With GGA-PBEsol, we obtain for sigma-5 (210)[001] symmetric tilt grain boundary in fcc Cu with Pb impurity (1 solute atom per 0.86 nm²) (remark: only its sign in r2SCAN was checked against measurements) a Δ(2γ_int) per solute atom in the Rice-Wang model, solute at its most stable site on either fracture surface (negative = embrittling) of -1.42 eV.
With PBE0-D3(BJ), we obtain for the gas-phase reaction SeH(SH) → Se + H2S (remark: not checked against measurements) a ΔrH(298 K) of 179.1 kJ/mol and a reaction entropy at 298 K and 1 bar of 106 J/(mol K).
Calculations on an Ir interstitial in α-quartz O2Si (net magnetization 1 μB (q = +2), 2 μB (q = +1), metastable geometry for q = +1) with DD-r²SCAN yield a (2+/+) level relative to the valence band maximum of 4.10 eV and a (2+/+) level's depth below the conduction band minimum of 6.48 eV.
With RPBE//r²SCAN+rVV10, we obtain for the reaction Hf(OCH3)* + F* + CH3OH(g) → Hf(OCH3)2* + HF(g) at a top Hf atom (originally bonded to already come out onto the surface, 6.3 Å from its site, and has 6 F) on fluorinated monoclinic HfO2(-111), with 18.3 F per nm² (in a rebuilt form of the surface, 1.31 nm² cell) (remark: not checked against measurements; includes a rearrangement of the surface; the surface has many rebuilt forms, and lower ones may exist; the surface is metastable, as it has a lower form) an energy change on ligand uptake of 0.71 eV.
Calculations on an O atom (bonded to 1 In, 1 Ga and 1 Zn; 3.29 Å from the defect) at interstitial H (charge -1; as H on metal; nearest metals Ga at 1.6 Å, Zn at 1.7 Å, Ga at 2.5 Å, Ga at 3.0 Å and In at 3.0 Å) in amorphous InGaZnO_x (In/Ga/Zn molar ratio 2/3/1) with r²SCAN (remark: such values missed their lab check; a learned potential made the glass; usually not the lowest form at this charge; includes a lasting rearrangement of the glass) yield a NQCC C_Q for ¹⁷O of 5.40 MHz and a quadrupolar asymmetry parameter ηQ of 0.27.
Calculations on an O atom (neighbours Ga at 1.83 Å (which has 4 O), Zn at 1.90 Å (4 O), Zn at 1.92 Å (5 O); 2.51 Å from the defect) at interstitial H (charge 0; as H on metal; nearest metals Zn at 1.8 Å, Zn at 1.8 Å, Zn at 2.5 Å, Zn at 2.6 Å and Ga at 2.8 Å) in amorphous InGaZnO4 of low density (5.53 g/cm³) with r²SCAN (remark: a learned potential made the glass; the structure isn't a minimum in HSE06; this form is never the stable one in HSE06) yield an integrated s spin density within the atom's PAW sphere of 0.002 electrons and a np↑ − np↓ within the atomic PAW sphere of 0.064 electrons.
With PBEsol ΔSCF on r²SCAN+rVV10 geometries, we obtain for an N atom (bonded to 2 C and Si, and to Ti of the surface) of intact adsorbed trimethyl(pyrrolidino)silane on bare TiN(100) (coverage 0.86 per nm²) (remark: not checked against measurements; the hole is probably overscreened in this small cell) a core-level N 1s binding-energy shift (relative to N bonded to 2 C and Si in gaseous SiMe3(NC4H8), after adding the adsorbate-free surface's work function) of -0.35 eV.
With rev-vdW-DF2, we obtain for the H2 adsorbate on Rh(111) precovered with acetylacetonate (acac) at an areal density of 2.5 nm⁻² (1.57 nm² cell, acac: acetylacetonate) (remark: this method missed its lab check on clean surfaces; it may split as it lands; the clean surface's cell may differ in width) a weakening of adsorption relative to the clean surface (positive if weaker) of 0.12 eV.
With HSE06 on r²SCAN+rVV10 geometries, we obtain for zinc blende Zn0.67Mg0.33O with uncompensated vacancies on 6.25% of the O sites (zero pressure, one Zn32Mg16O45 SQS) (remark: this method missed its lab check) a calculated VBM–CBM gap (counting any defect levels) of 2.65 eV.
Calculations on F-43m InP containing 3.1×10²⁰ cm⁻³ of Te_P defects (1.56% of P sites) (periodic impurity array (q = 0), undoped r2SCAN+rVV10 latt. params., w/o SOC) with TASK on r²SCAN geometries (remark: not checked against measurements) yield a Fermi-surface band velocity as a fraction of the undoped band's, corrected for folding by the dopant superlattice of 1, a Bloch character of the unfolded band at the Fermi energy of 98 %, a Te-projected weight of the band at EF of 0.8 % and a replaced-atom character of the undoped band at the Fermi surface of 0.7 %.
With r²SCAN, we obtain for an In atom (bonded to 6 O; 3.17 Å from the defect) at interstitial H (charge -1; as a hydroxyl; nearest metals In at 2.6 Å, In at 2.7 Å, In at 2.8 Å, In at 2.9 Å and In at 2.9 Å) in a-In-Zn-O (cation ratio In:Zn = 5:1) (remark: not checked against measurements; a learned potential made the glass; it may ionize in a larger cell; metals trap two of the electrons, and in HSE06 such forms are almost never as stable as charge +1; includes a lasting rearrangement of the glass; without the cell's charged background, about 0.2 eV higher per unit of positive charge; with the core hole its sign may differ) an initial-state chemical shift of the In 1s binding energy from its mean in the defect-free film of -0.18 eV and an initial-state In 1s core-level binding energy shift relative to the same atom in the defect-free structure of 0.22 eV.
Calculations on the reactant complex of the gas-phase ligand exchange Rh(CH2CHCH2)3 + AlI3 → Rh(CH2CHCH2)2I + Al(CH2CHCH2)I2 (singlet) with r²SCAN-D4//ωB97X-D3(BJ) (remark: not checked against measurements) yield an enthalpy relative to the separated reactants at 298 K of -72.6 kJ/mol.
With r²SCAN-D4/SMD//B3LYP-D4, we obtain for the wet-etch step in which HF in water breaks the Ga-N bond of the GaN cluster model Ga(OH)2(H2O)-NHGa(OH)2(H2O) (microsolvated by 3 extra waters, 1 mol/L etchant, metal binds the entering ligand first) (remark: this method missed its lab check; the metal has fewer neighbors than in many solids, so may react far more easily than its film; the metal may hold too few waters; ωB97M-V's barriers on metals are below measured ones; forms with a further bridge, which can be much lower, were left out) a free energy of activation ΔG_act (25 °C, max. rise from reactants or any prior minimum) of 51.4 kJ/mol and a per-bond log10 TST rate (rate in s⁻¹) for 1 M etchant at T = 25 °C of 3.8.
With HSE06 (partly with r²SCAN force constants) + T-matrix and Boltzmann transport, we obtain for an Al atom occupying a Sn lattice site in rutile O2Sn [No. 136] (charge state -1, free-carrier scattering neglected, defect concentration 1 × 10²⁰ cm⁻³, directionally averaged) (remark: the same calculation in r2SCAN missed its lab check on dopants that give free carriers; the defect's scattering is probably a little low) a lattice thermal conductivity κL at 300 K including only the force-constant perturbation of the defect of 40.7 W m⁻¹ K⁻¹.
With r²SCAN, we obtain for c-Ge (Fd-3m) at a substitutional Al doping level of 6.8×10²⁰ cm⁻³ (atomic fraction 1.56%) (periodic dopants in the neutral charge state, undoped r2SCAN lattice vectors, spin-orbit effects omitted, bottom of the conduction band taken at L) (remark: the same calculation in HSE06 missed its lab check) a blue shift of the absorption edge of 0.618 eV, an optical (conductivity) effective mass of holes of 0.290 m0 and an unscreened Drude plasma energy of 1.80 eV.
Calculations on the gas-phase dissociative ionization e⁻ + InMeBr → InMe + Br⁺ + 2 e⁻ with CCSD(T)//ωB97X-D3(BJ) (remark: not checked against measurements) yield a thermodynamic threshold energy at 0 K of 13.85 eV.
Calculations on a surface O atom (bonded to H and 2 Al; donating an H bond to O; 2.5 Å below the adsorbate-free surface's top heavy atom) beside intact adsorbed TiI4 on amorphous Al2O3 with 7.2 OH per nm² (coverage 0.90 per nm²) with PBEsol ΔSCF on r²SCAN+rVV10 geometries (remark: its lab check passed, but had no case like this; one small patch, and a learned potential made the glass; the surface is metastable, as it has a lower form; partly dissociated, with a bond stretched by over 18%; a bond of the surface opens) yield an O 1s BE (vs. E_vac of the adsorbate-free surface, one-point calibration to experiment) of 537.70 eV and an O 1s BE shift from the substrate signal of 1.66 eV.
With LAK ΔSCF on r²SCAN geometries, we obtain for an O atom (bonded to 2 Hf at 1.96 to 1.97 Å with an angle of 132°; 0.8 Å from the defect's centre; 2.8 Å into the amorphous HfO2 from the electrode's outer plane) at an O vacancy (2.1 Å into the amorphous HfO2 from the electrode's outer plane) in a stack of TiN(001)/amorphous HfO2/TiN(001) with an excess of 5.2 O atoms nm⁻² (remark: atoms' shifts narrowly missed their lab check; one small model of the interface; the stack has a lower, rebuilt form; includes a wider rearrangement of the stack; atoms move off their sites) an O 1s BE shift vs. the same atom without the defect of -0.62 eV.
Calculations on the atomic H adsorbate on the Al3Sc (111) facet terminated by both Al and Sc (H adlayer at 10.3 at./nm² (9 at./cell), energetically preferred site of the most weakly held atom, rest of the layer still on the surface) with rev-vdW-DF2 yield a largest shift in a host atom's position caused by all hydrogen atoms in the cell of 0.19 angstrom and an energy needed to deform the host lattice to accommodate all H atoms in the cell of 0.40 eV.
With PBE0-D3(BJ)/SMD//B3LYP-D4, we obtain for Si–O bond cleavage in Si(OH)F2-OSiH3 (SiO2 cluster model) by OH⁻ and N(CH3)4⁺ in aqueous solution (reactants plus 3 explicit H2O, preformed etchant complex conc. 1 M, associative mechanism) (remark: this method missed its lab check) a Gibbs free energy of association of the separated reactants into the reactant complex at 25 °C of -43.2 kJ/mol, a free energy of TS1 with respect to the isolated reactants at 25 °C (Si–O formation with 2 H transfers) of 14.5 kJ/mol, a ΔGIM relative to the sum of the isolated reactants (adduct intermediate, T = 25 °C) of -53.2 kJ/mol, a ΔG of TS2 vs. separated reactants (Si–O cleavage, 25 °C) of -2.1 kJ/mol and a Gibbs free energy of the product complex relative to the separated reactants at 25 °C of -41.1 kJ/mol.
Calculations on the gas-phase reaction SiCl3OCH(CH2N(CH3)2)(CH3) → SiCl3OCH(CH2NCH3)(CH3) + CH3 with CCSD(T)//PBE0-D3(BJ) (remark: not checked against measurements) yield a heat of reaction, ΔH, at 298 K of 322.6 kJ/mol.
Calculations on an isolated neutral Ca–In atom pair (lowest electronic state identified) with scalar-relativistic r²SCAN yield a relative energy E_rel of the second-lowest vs. the lowest electronic configuration found at 1.6 Å of 0.14 eV, a relative energy E_rel of the second-lowest vs. the lowest electronic configuration found at 1.8 Å of 0.38 eV, a relative energy E_rel of the second-lowest vs. the lowest electronic configuration found at 2 Å of 0.69 eV, a relative energy E_rel of the second-lowest vs. the lowest electronic configuration found at 2.4 Å of 0.66 eV, a relative energy E_rel of the second-lowest vs. the lowest electronic configuration found at 2.6 Å of 0.29 eV and a relative energy E_rel of the second-lowest vs. the lowest electronic configuration found at 2.8 Å of 0.01 eV.
With rev-vdW-DF2, we obtain for the band of the antisymmetric C-H stretch of CH3 bonded to N (the higher in wavenumber of 2 such; 2 modes per cell) at the reacting site after the step SiMe3(NMe2) → SiMe3* + NMe2* on bare Si(100), with buckled dimers (p(2×2)) (1.2 nm² cell) (remark: the product may have lower forms) a mean internuclear distance r of the bonds taking part in the stretch of 1.102 angstrom.
Calculations on gaseous ZnH(NHtBu) (name: (tert-butylamido)hydridozinc) with ωB97M-V//ωB97X-D3(BJ) yield an energy change on structural relaxation of the cation after vertical ionization of -0.19 eV.